Simulation summary

1. gaseous WPhF5, name: pentafluoro(phenyl)tungsten: binary-encounter-Bethe (BEB) theory on Hartree-Fock orbitals with an ωB97M-V threshold (remark: not checked against measurements; Hartree-Fock's electronic state may differ from DFT's) Maxwellian electron-impact ionization rate coefficient at Te = 2 eV 3e-16 m³/s, Maxwellian electron-impact ionization rate coefficient at Te = 3 eV 2.4e-15 m³/s, Maxwellian electron-impact ionization rate coefficient at Te = 5 eV 1.7e-14 m³/s, Maxwellian electron-impact ionization rate coefficient at Te = 10 eV 1e-13 m³/s
2. gaseous HfCl2(OtBu), name: (tert-butoxo)dichlorohafnium: binary-encounter-Bethe (BEB) theory on Hartree-Fock orbitals with an ωB97M-V threshold (remark: not checked against measurements; Hartree-Fock's electronic state may differ from DFT's) Maxwellian electron-impact ionization rate coefficient at Te = 2 eV 6.5e-16 m³/s, Maxwellian electron-impact ionization rate coefficient at Te = 3 eV 4.3e-15 m³/s, Maxwellian electron-impact ionization rate coefficient at Te = 5 eV 2.7e-14 m³/s, Maxwellian electron-impact ionization rate coefficient at Te = 10 eV 1.4e-13 m³/s
3. gaseous B(CF3)3, name: tris(trifluoromethyl)borane: binary-encounter-Bethe (BEB) theory on Hartree-Fock orbitals with an ωB97M-V threshold (remark: not checked against measurements; its ionization threshold is unsure) Maxwellian electron-impact ionization rate coefficient at Te = 2 eV 2e-17 m³/s, Maxwellian electron-impact ionization rate coefficient at Te = 3 eV 3.4e-16 m³/s, Maxwellian electron-impact ionization rate coefficient at Te = 5 eV 4.4e-15 m³/s, Maxwellian electron-impact ionization rate coefficient at Te = 10 eV 4.2e-14 m³/s
4. gaseous CHF2I, name: difluoroiodomethane: binary-encounter-Bethe (BEB) theory on Hartree-Fock orbitals with an ωB97M-V threshold (remark: not checked against measurements) Maxwellian electron-impact ionization rate coefficient at Te = 2 eV 3.3e-16 m³/s, Maxwellian electron-impact ionization rate coefficient at Te = 3 eV 2.4e-15 m³/s, Maxwellian electron-impact ionization rate coefficient at Te = 5 eV 1.4e-14 m³/s, Maxwellian electron-impact ionization rate coefficient at Te = 10 eV 6.3e-14 m³/s
5. gaseous Ni(C2H4), name: (ethylene)nickel: binary-encounter-Bethe (BEB) theory on Hartree-Fock orbitals with an ωB97M-V threshold (remark: not checked against measurements; its ionization threshold is unsure; Hartree-Fock's electronic state may differ from DFT's) Maxwellian electron-impact ionization rate coefficient at Te = 2 eV 5.6e-16 m³/s, Maxwellian electron-impact ionization rate coefficient at Te = 3 eV 2.9e-15 m³/s, Maxwellian electron-impact ionization rate coefficient at Te = 5 eV 1.4e-14 m³/s, Maxwellian electron-impact ionization rate coefficient at Te = 10 eV 6.2e-14 m³/s
6. gaseous LiBr, name: lithium bromide: binary-encounter-Bethe (BEB) theory on Hartree-Fock orbitals with an ωB97M-V threshold (remark: not checked against measurements) Maxwellian electron-impact ionization rate coefficient at Te = 2 eV 6.7e-16 m³/s, Maxwellian electron-impact ionization rate coefficient at Te = 3 eV 4.2e-15 m³/s, Maxwellian electron-impact ionization rate coefficient at Te = 5 eV 2e-14 m³/s, Maxwellian electron-impact ionization rate coefficient at Te = 10 eV 7.7e-14 m³/s
7. gaseous SiMe(NMe2)3, name: tris(dimethylamino)(methyl)silane: binary-encounter-Bethe (BEB) theory on Hartree-Fock orbitals with an ωB97M-V threshold (remark: not checked against measurements) Maxwellian electron-impact ionization rate coefficient at Te = 2 eV 7.9e-16 m³/s, Maxwellian electron-impact ionization rate coefficient at Te = 3 eV 5.6e-15 m³/s, Maxwellian electron-impact ionization rate coefficient at Te = 5 eV 3.5e-14 m³/s, Maxwellian electron-impact ionization rate coefficient at Te = 10 eV 1.9e-13 m³/s
8. gaseous Al(O)Me, name: methyloxoaluminium: binary-encounter-Bethe (BEB) theory on Hartree-Fock orbitals with an ωB97M-V threshold (remark: not checked against measurements) Maxwellian electron-impact ionization rate coefficient at Te = 2 eV 2.9e-16 m³/s, Maxwellian electron-impact ionization rate coefficient at Te = 3 eV 2.1e-15 m³/s, Maxwellian electron-impact ionization rate coefficient at Te = 5 eV 1.2e-14 m³/s, Maxwellian electron-impact ionization rate coefficient at Te = 10 eV 5.8e-14 m³/s
9. gaseous FeCl2(CO), name: carbonyldichloroiron: binary-encounter-Bethe (BEB) theory on Hartree-Fock orbitals with an ωB97M-V threshold (remark: not checked against measurements; Hartree-Fock's electronic state may differ from DFT's) Maxwellian electron-impact ionization rate coefficient at Te = 2 eV 2.6e-16 m³/s, Maxwellian electron-impact ionization rate coefficient at Te = 3 eV 2.2e-15 m³/s, Maxwellian electron-impact ionization rate coefficient at Te = 5 eV 1.5e-14 m³/s, Maxwellian electron-impact ionization rate coefficient at Te = 10 eV 8e-14 m³/s
10. gaseous Ni(NH3), name: amminenickel: binary-encounter-Bethe (BEB) theory on Hartree-Fock orbitals with an ωB97M-V threshold (remark: not checked against measurements; its ionization threshold is unsure; Hartree-Fock's electronic state may differ from DFT's; a ground state's spin is unsure; spin-contaminated) Maxwellian electron-impact ionization rate coefficient at Te = 2 eV 2.5e-15 m³/s, Maxwellian electron-impact ionization rate coefficient at Te = 3 eV 8.6e-15 m³/s, Maxwellian electron-impact ionization rate coefficient at Te = 5 eV 2.7e-14 m³/s, Maxwellian electron-impact ionization rate coefficient at Te = 10 eV 7.9e-14 m³/s
11. gaseous Ru(CO)3(NH3), name: amminetricarbonylruthenium: binary-encounter-Bethe (BEB) theory on Hartree-Fock orbitals with an ωB97M-V threshold (remark: not checked against measurements; Hartree-Fock's electronic state may differ from DFT's) Maxwellian electron-impact ionization rate coefficient at Te = 2 eV 1.1e-15 m³/s, Maxwellian electron-impact ionization rate coefficient at Te = 3 eV 5.9e-15 m³/s, Maxwellian electron-impact ionization rate coefficient at Te = 5 eV 2.7e-14 m³/s, Maxwellian electron-impact ionization rate coefficient at Te = 10 eV 1.2e-13 m³/s
12. gaseous Al(PH3), name: (phosphine)aluminium: binary-encounter-Bethe (BEB) theory on Hartree-Fock orbitals with an ωB97M-V threshold (remark: not checked against measurements) Maxwellian electron-impact ionization rate coefficient at Te = 2 eV 3.9e-15 m³/s, Maxwellian electron-impact ionization rate coefficient at Te = 3 eV 1.4e-14 m³/s, Maxwellian electron-impact ionization rate coefficient at Te = 5 eV 4.4e-14 m³/s, Maxwellian electron-impact ionization rate coefficient at Te = 10 eV 1.3e-13 m³/s
13. gaseous CoOI2, name: diiodooxocobalt: binary-encounter-Bethe (BEB) theory on Hartree-Fock orbitals with an ωB97M-V threshold (remark: not checked against measurements; its ionization threshold is unsure; Hartree-Fock's electronic state may differ from DFT's; a ground state's spin is unsure) Maxwellian electron-impact ionization rate coefficient at Te = 2 eV 5.1e-16 m³/s, Maxwellian electron-impact ionization rate coefficient at Te = 3 eV 3.9e-15 m³/s, Maxwellian electron-impact ionization rate coefficient at Te = 5 eV 2.3e-14 m³/s, Maxwellian electron-impact ionization rate coefficient at Te = 10 eV 1.1e-13 m³/s
14. gaseous CoOCl2, name: dichlorooxocobalt: binary-encounter-Bethe (BEB) theory on Hartree-Fock orbitals with an ωB97M-V threshold (remark: not checked against measurements; Hartree-Fock's electronic state may differ from DFT's) Maxwellian electron-impact ionization rate coefficient at Te = 2 eV 1e-16 m³/s, Maxwellian electron-impact ionization rate coefficient at Te = 3 eV 1.2e-15 m³/s, Maxwellian electron-impact ionization rate coefficient at Te = 5 eV 9.5e-15 m³/s, Maxwellian electron-impact ionization rate coefficient at Te = 10 eV 5.7e-14 m³/s
15. gaseous AlCl(PH3), name: chloro(phosphine)aluminium: binary-encounter-Bethe (BEB) theory on Hartree-Fock orbitals with an ωB97M-V threshold (remark: not checked against measurements) Maxwellian electron-impact ionization rate coefficient at Te = 2 eV 7e-16 m³/s, Maxwellian electron-impact ionization rate coefficient at Te = 3 eV 4.4e-15 m³/s, Maxwellian electron-impact ionization rate coefficient at Te = 5 eV 2.4e-14 m³/s, Maxwellian electron-impact ionization rate coefficient at Te = 10 eV 1e-13 m³/s
16. gaseous Si(SiCl3), name: (trichlorosilyl)silicon: binary-encounter-Bethe (BEB) theory on Hartree-Fock orbitals with an ωB97M-V threshold (remark: not checked against measurements) Maxwellian electron-impact ionization rate coefficient at Te = 2 eV 7.7e-16 m³/s, Maxwellian electron-impact ionization rate coefficient at Te = 3 eV 4.8e-15 m³/s, Maxwellian electron-impact ionization rate coefficient at Te = 5 eV 2.6e-14 m³/s, Maxwellian electron-impact ionization rate coefficient at Te = 10 eV 1.2e-13 m³/s